Computed values

Task: estimate the r2SCAN, harmonic result for CaIrH₃ in Pm3̄m, No. 221 (element: Ir).
Answer: root-mean-square displacement of Ir along one axis at 298 K by r2SCAN 0.071 Å